PBE0-D3(BJ)//ωB97X-D3(BJ) run on gas-phase ion-pair formation e⁻ + Zn(OH)(hfac) → Zn(hfac)⁺ + OH⁻ + e⁻, hfac: hexafluoroacetylacetonato (remark: not checked against measurements) finished: thermochemical threshold energy at 0 K = 10.25 eV
r2SCAN-D4//ωB97X-D3(BJ) run on the gas-phase ion-pair formation e⁻ + POCl3 → POCl2⁺ + Cl⁻ + e⁻ (remark: not checked against measurements) finished: thermochemical threshold energy at 0 K = 8.97 eV
PBE0-D3(BJ)//ωB97X-D3(BJ) run on electron-induced fragmentation of gas-phase BF into F⁺, a neutral boron atom and 2 outgoing electrons (remark: not checked against measurements) finished: thermochemical threshold energy at 0 K = 25.10 eV
r2SCAN-D4//ωB97X-D3(BJ) run on gas-phase DEA channel Si(CF₃)₄ + e⁻ → Si(CF₃)₃ + CF₃⁻ (remark: not checked against measurements) finished: thermochemical threshold energy at 0 K = 1.74 eV
B2GP-PLYP-D3(BJ)//ωB97X-D3(BJ) run on gas-phase dissociative ionization e⁻ + Sr(C5Me5)2 → Sr(C5Me5) + C5Me5⁺ + 2 e⁻ (remark: not checked against measurements) finished: thermochemical threshold energy at 0 K = 10.26 eV
B2GP-PLYP-D3(BJ)//ωB97X-D3(BJ) run on Cl⁻ + AlCl(NCO)⁺ ion-pair channel of gas-phase AlCl₂(NCO) under electron impact (remark: not checked against measurements) finished: thermochemical threshold energy at 0 K = 9.14 eV
B2GP-PLYP-D3(BJ)//ωB97X-D3(BJ) run on gas-phase DEA reaction POBr₂ + e⁻ → PBr₂ + O⁻ (remark: not checked against measurements) finished: thermochemical threshold energy at 0 K = 3.42 eV
r2SCAN-D4//ωB97X-D3(BJ) run on gas-phase dissociative ionization e⁻ + tBuCOOH → (CH3)3CCO + OH⁺ + 2 e⁻, parent molecule: pivalic acid finished: thermochemical threshold energy at 0 K = 17.47 eV